Calculated properties

Sc3Ru2Cu3Zn4 [P4/mmm], spin-unpolarized / r²SCAN / volume 14.9 Å³ per atom